DFT results

Within r²SCAN, YCu₃Al₂ in P6/mmm is found to have an electrons per atom (filled shells, Y 4d) of 2.3, a band centre from the Fermi level (filled shells, Y 4d) of -2.20 eV, an electrons per atom (filled shells, Cu 3d) of 9.7, a band centre from the Fermi level (filled shells, Cu 3d) of -3.44 eV, an electrons per atom (filled shells, Al 3p) of 2.6 and a band centre from the Fermi level (filled shells, Al 3p) of -3.31 eV.
Na₃BiPu₂Se₆ in C2/m was studied in r2SCAN+rVV10, where its electron density of states mass equals 8.3 m_e, its effective density of conduction states at 300 K equals 6e+20 per cm³, its distance to the next conduction band of its spin equals 0.00 eV, its hole density of states mass equals 19 m_e, its effective density of valence states at 300 K equals 2.1e+21 per cm³ and its distance to the next valence band of its spin equals 0.00 eV.
Cs2U3ReO12 in R-3m was studied in r2SCAN+U, where its mean electron effective mass equals 6.70 m_e.
Ba₄Ga₄Al in P4₂/n was studied in r²SCAN, where its highest NQR line (Ga) equals 8.70 MHz and its field gradient's asymmetry (Al) equals 0.00.
Within r²SCAN, Ag₅ZnGa₂ in Pbam is found to have a permittivity at 633 nm (ε1) of -22 and a permittivity at 633 nm (ε2) of 7.0.
La₂Ir₄InAs₃ in P4̄m2 was studied in r²SCAN, where its nearest neighbours (Ir–As) equals 2.39 Å, its nearest neighbours (Ir–In) equals 2.70 Å and its nearest neighbours (La–Ir) equals 3.17 Å.
Pt₃Ag in P4/mmm was studied in r²SCAN, where its mean Bader basin volume (Pt) equals 16.1 Å³ and its mean Bader basin volume (Ag) equals 14.7 Å³.
Within HSE, Zr2NbS6 in C2/m is found to have a calculated band gap of 0.1 eV.
Ca₃Pd₂Pt₇ in R3̄m was studied in r²SCAN, where its interband ε2 (0.5 eV) equals 70, its interband ε2 (0.75 eV) equals 49, its interband ε2 (1 eV) equals 55, its interband ε2 (1.25 eV) equals 36, its interband ε2 (1.5 eV) equals 36 and its interband ε2 (2 eV) equals 22.
Within r²SCAN, Ni3Pd3Pt in R-3 is found to have a quadrupole coupling size (Pd) of 16.9 MHz and a highest NQR line (Pd) of 4.88 MHz.
Within r²SCAN, Pd8Zn2Bi in C2/m is found to have an interband ε2 (0.5 eV) of 93, an interband ε2 (0.75 eV) of 61, an interband ε2 (1 eV) of 40, an interband ε2 (1.25 eV) of 30, an interband ε2 (1.5 eV) of 26 and an interband ε2 (2 eV) of 19.
ScVO₃ in Pnma was studied in r2SCAN+U, where its mean Bader charge (Sc) equals 2.09 e, its mean Bader charge (V) equals 1.94 e and its mean Bader charge (O) equals -1.34 e.
Within r2SCAN+rVV10, C₁₁H₉NO₂Se in P1̄ is found to have a distance to the next valence band of 0.00 eV.
Within r2SCAN+rVV10, C₁₉H₁₅NO₃S in P1̄ is found to have a nearest neighbours (H–N) of 1.03 Å, a nearest neighbours (C–H) of 1.08 Å, a nearest neighbours (C–O) of 1.22 Å, a nearest neighbours (C–N) of 1.35 Å, a nearest neighbours (C–C) of 1.37 Å and a nearest neighbours (C–S) of 1.75 Å.
Within r²SCAN, Sc₂PtCuGa₄ in Amm2 is found to have a states at the Fermi level per eV per atom of its element (Sc 3d) of 0.61, a states at the Fermi level per eV per atom of its element (Pt 5d) of 0.12, a states at the Fermi level per eV per atom of its element (Cu 3d) of 0.084, a states at the Fermi level per eV per atom of its element (Ga 4s) of 0.018 and a states at the Fermi level per eV per atom of its element (Ga 4p) of 0.17.
ZnIn₂Ga₈ in P4/mmm was studied in r²SCAN, where its resistivity times mean free path along worst axis equals 15.8 ×10⁻¹⁶ Ω m².
MgTiPdAu in F4̄3m was studied in r²SCAN, where its reflectance (450 nm) equals 49 %, its reflectance (550 nm) equals 42 %, its reflectance (633 nm) equals 49 % and its reflectance (650 nm) equals 50 %.
Cu(HSeO3)2·2H2O in P21/c was studied in r2SCAN+rVV10, where its gap slope with pressure equals -9.8 meV/GPa, its calculated gap slope with log volume equals 0.31 eV, its calculated least direct gap slope with log volume equals 0.60 eV, its log moment slope with log volume equals -0.05 and its hydrostatic bulk modulus equals 31.4 GPa.
Zr₂Rh₄In₃ in C2/m was studied in r²SCAN, where its permittivity at 633 nm (ε1) equals 7.6 and its permittivity at 633 nm (ε2) equals 21.
Sc2HfZn6 in P6/mmm was studied in r²SCAN, where its states at the Fermi level per eV per atom of its element (Sc 3d) equals 1.09, its states at the Fermi level per eV per atom of its element (Hf 5d) equals 1.27 and its states at the Fermi level per eV per atom of its element (Zn 3d) equals 0.017.
Within r²SCAN, Hf₂Ni₅Ir in Pbam is found to have a magnetisation of 0.022 T and a spin polarisation at Fermi level of -16 %.
Mg₈IrPd₂ in Immm was studied in r²SCAN, where its states at the Fermi level equals 0.36 per eV per atom.
Rb₅Tl₉ in P6̄2m was studied in r²SCAN, where its electrons per atom (filled shells, Rb 4p) equals 6.0, its band centre from the Fermi level (filled shells, Rb 4p) equals -13.21 eV, its electrons per atom (filled shells, Tl 6s) equals 1.5, its band centre from the Fermi level (filled shells, Tl 6s) equals -6.04 eV, its electrons per atom (filled shells, Tl 6p) equals 1.9 and its band centre from the Fermi level (filled shells, Tl 6p) equals -2.35 eV.
Within r²SCAN, Rh5Ga4Sn in P4/mmm is found to have a resistivity times mean free path along worst axis of 17.6 ×10⁻¹⁶ Ω m².